At the SCAN+rVV10 level, SiO$_2$ (P6$_3$22) (+2.4% uniaxial strain parallel to [0001]) shows a strain-induced change in total energy of 6.770 meV/atom and an applied uniaxial stress (σ > 0 for tension) of 5.046 GPa.